DFT results

formula	symmetry	system	functional	result
Mo$_{2}$Ti$_{2}$S$_{7}$Te	P3m1, no. 156	Bi substitutional on Ti (Bi$_\text{Ti}$) (3-fold site), 1/8 substitution	r2SCAN+D3(BJ)	cell length a 3.279 Å; lattice parameter c 25.28 Å; doped-site bond distance d$_{avg}$, averaged over the 3 nearest neighbours 2.540 Å; relative change in volume per atom 2.025 %
β-B$_{3}$Si	-	Mn substitutional on Si (Mn$_\text{Si}$) (site 1 of 2), 1/16 substitution	r2SCAN	cell length a 8.376 Å; b 12.59 Å; lattice parameter c 6.203 Å; doped-site bond distance d$_{avg}$, averaged over the 2 nearest neighbours 2.058 Å; relative change in volume per atom 0.373 %
orthorhombic FeSi$_{2}$	-	Li substitutional on Fe (Li$_\text{Fe}$) (site 1 of 2), 1/8 substitution	r2SCAN	cell length a 9.944 Å; b 7.689 Å; lattice parameter c 7.831 Å; doped-site bond distance d$_{avg}$, averaged over the 8 nearest neighbours 2.392 Å; relative change in volume per atom 2.064 %
ordered Ga$_{0.4}$Al$_{0.6}$As	Cm, no. 8	-	r2SCAN	cell length a 13.31 Å; b 4.014 Å; lattice parameter c 9.827 Å
HfTa2MoC4	I-4m2	Sn substituting for Ta (site 1 of 2), 10% Sn	r2SCAN	cell length a 4.495 Å; lattice parameter c 8.983 Å; doped-site bond distance d$_{avg}$, averaged over the 6 nearest neighbours 2.284 Å; relative change in volume per atom 1.130 %
AlYO$_{2}$S	P4mm, no. 99	Ca substitutional on Y (Ca$_\text{Y}$), 12.5% Ca doping	r2SCAN	cell length a 3.647 Å; lattice parameter c 5.513 Å; doped-site bond distance d$_{avg}$, averaged over the 4 nearest neighbours 2.329 Å; relative change in volume per atom 0.519 %
Au$_{2}$Sc$_{2}$Mg	P4/mbm, no. 127	-	r2SCAN	cell length a 7.633 Å; lattice parameter c 3.499 Å; crystal density 8.278 g/cm^3; mean nearest-neighbor separation 2.828 Å; smallest interatomic separation 2.795 Å
AlIn$_{5}$As$_{4}$Sb$_{2}$	P1, no. 1	-	r2SCAN	cell length a 4.371 Å; b 7.188 Å; lattice parameter c 11.53 Å
Ni$_{3}$MnSr$_{2}$Ge$_{4}$	C222, no. 21	Zn substitutional on Ni (Zn$_\text{Ni}$) (5-fold site), 1/9 substitution	r2SCAN	cell length a 5.971 Å; b 5.982 Å; lattice parameter c 10.18 Å; doped-site bond distance d$_{avg}$, averaged over the 5 nearest neighbours 2.608 Å; relative change in volume per atom 1.525 %
rhombohedral NiMnLa$_{2}$O$_{6}$	-	-	r2SCAN	cell length a 5.505 Å; lattice parameter c 13.20 Å
ScSbNi$_{2}$O$_{6}$	R3, no. 146	Zn substitutional on Ni (Zn$_\text{Ni}$) (site 2 of 2), 1/8 substitution	r2SCAN	cell length a 5.174 Å; lattice parameter c 14.07 Å; doped-site bond distance d$_{avg}$, averaged over the 6 nearest neighbours 2.150 Å; relative change in volume per atom 0.418 %
Co$_{7}$Hf$_{4}$Ge$_{6}$	Im$\bar{3}$m, no. 229	In substitutional on Hf (In$_\text{Hf}$), 1/8 substitution	r2SCAN	cell length a 7.791 Å; doped-site bond distance d$_{avg}$, averaged over the 12 nearest neighbours 2.787 Å; relative change in volume per atom 0.441 %
Pt7Sn	Fm-3m	Sb substituting for Sn, 1 in 4	r2SCAN	cell length a 7.971 Å; doped-site bond distance d$_{avg}$, averaged over the 12 nearest neighbours 2.823 Å; relative change in volume per atom 0.179 %
InAlAsSb	R3m	Ge substituting for Al, 1 in 7	r2SCAN	cell length a 4.361 Å; lattice parameter c 21.25 Å; doped-site bond distance d$_{avg}$, averaged over the 4 nearest neighbours 2.666 Å; relative change in volume per atom 0.929 %
NiTi$_{2}$As	P$\bar{1}$, no. 2	P substitutional on As (P$_\text{As}$), 1/8 substitution	r2SCAN	cell length a 3.555 Å; b 4.979 Å; lattice parameter c 7.069 Å; doped-site bond distance d$_{avg}$, averaged over the 9 nearest neighbours 2.523 Å; relative change in volume per atom -0.846 %
AgPt$_{4}$	I4/m, no. 87	-	r2SCAN	cell length a 6.372 Å; lattice parameter c 3.843 Å; crystal density 18.91 g/cm^3; mean nearest-neighbor separation 2.755 Å; smallest interatomic separation 2.745 Å
ZnRh$_{4}$Hf$_{5}$	P4/mmm, no. 123	-	r2SCAN	cell length a 3.314 Å; lattice parameter c 15.75 Å; crystal density 13.14 g/cm^3; mean nearest-neighbor separation 2.817 Å; smallest interatomic separation 2.812 Å
Al$_{4}$Pt$_{3}$Rh	R3, no. 146	Pb substitutional on Al (Pb$_\text{Al}$) (next to 6 Al, 5 Pt and 2 Rh), 1/16 substitution	r2SCAN	cell length a 6.928 Å; lattice parameter c 8.463 Å; doped-site bond distance d$_{avg}$, averaged over the 13 nearest neighbours 2.899 Å; relative change in volume per atom 2.422 %
HfZr2TaSe8	C2/m	P substituting for Se (site 4 of 4), 1 in 16	r2SCAN+D3(BJ)	cell length a 25.29 Å; b 3.683 Å; lattice parameter c 6.399 Å; doped-site bond distance d$_{avg}$, averaged over the 3 nearest neighbours 2.543 Å; relative change in volume per atom -1.587 %
PbY$_{3}$C	Pm$\bar{3}$m, no. 221	Sb substitutional on Pb (Sb$_\text{Pb}$), 1/8 substitution	r2SCAN	cell length a 4.904 Å; doped-site bond distance d$_{avg}$, averaged over the 12 nearest neighbours 3.457 Å; relative change in volume per atom -0.348 %
YB$_{4}$	P4/mbm, no. 127	O substitutional on B (O$_\text{B}$) (site 1 of 3), 1/32 substitution	r2SCAN	cell length a 7.090 Å; lattice parameter c 4.116 Å; doped-site bond distance d$_{avg}$, averaged over the 5 nearest neighbours 2.180 Å; relative change in volume per atom 2.064 %
Pb$_{6}$S$_{5}$Se	Pmmm, no. 47	Sb substitutional on S (Sb$_\text{S}$) (site 3 of 3), 1/10 substitution	r2SCAN	cell length a 4.267 Å; b 6.008 Å; lattice parameter c 12.87 Å; doped-site bond distance d$_{avg}$, averaged over the 6 nearest neighbours 3.102 Å; relative change in volume per atom 1.363 %
Ni5GeS2	I4/mmm	Br substituting for S, 1 in 8	r2SCAN+rVV10	cell length a 3.553 Å; lattice parameter c 17.33 Å; doped-site bond distance d$_{avg}$, averaged over the 4 nearest neighbours 2.416 Å
GaY$_{8}$Sb$_{3}$Te$_{4}$	R$\bar{3}$m, no. 166	-	r2SCAN	cell length a 8.720 Å; lattice parameter c 21.43 Å
TiMoAl6	P4/mmm	Si substituting for Al (next to 8 Al and 4 Ti), 1 in 24	r2SCAN	cell length a 3.781 Å; lattice parameter c 8.416 Å; doped-site bond distance d$_{avg}$, averaged over the 12 nearest neighbours 2.755 Å; relative change in volume per atom -0.609 %
Ga$_{2}$Ca$_{2}$O$_{5}$	Ima2, no. 46	Zn substitutional on Ga (Zn$_\text{Ga}$) (6-fold site), 1/8 substitution	r2SCAN	cell length a 14.67 Å; b 5.609 Å; lattice parameter c 5.306 Å; doped-site bond distance d$_{avg}$, averaged over the 6 nearest neighbours 2.057 Å; relative change in volume per atom 0.470 %
AgCo$_{3}$Nb$_{2}$	Ama2, no. 40	-	r2SCAN	cell length a 7.799 Å; b 8.312 Å; lattice parameter c 5.126 Å; crystal density 9.405 g/cm^3; mean nearest-neighbor separation 2.441 Å; smallest interatomic separation 2.373 Å
Ga$_{3}$ZnRh$_{4}$La$_{2}$	P$\bar{4}$m2, no. 115	Ni substitutional on Zn (Ni$_\text{Zn}$), 1/4 substitution	r2SCAN	cell length a 4.312 Å; lattice parameter c 10.03 Å; doped-site bond distance d$_{avg}$, averaged over the 4 nearest neighbours 2.474 Å; relative change in volume per atom -0.557 %
RuMn$_{4}$Ta	F$\bar{4}$3m, no. 216	Cu substitutional on Ru (Cu$_\text{Ru}$), 1/4 substitution	r2SCAN	cell length a 6.627 Å; doped-site bond distance d$_{avg}$, averaged over the 16 nearest neighbours 2.764 Å; relative change in volume per atom -0.278 %
ZrTiCN	P4mm, no. 99	H substitutional on C (H$_\text{C}$) (next to 5 Ti and 1 Zr), 1/8 substitution	r2SCAN	cell length a 3.191 Å; lattice parameter c 8.907 Å; doped-site bond distance d$_{avg}$, averaged over the 6 nearest neighbours 2.318 Å; relative change in volume per atom -0.084 %
Mn12Co12WGe11	P-62m	-	PBEsol	cell length a 6.976 Å; lattice parameter c 10.01 Å
MnPt6Ni5	P2/m	-	PBEsol	cell length a 4.488 Å; b 5.370 Å; lattice parameter c 6.461 Å; crystal density 16.22 g/cm^3; mean nearest-neighbor separation 2.607 Å; conventional-cell β 92.88 degrees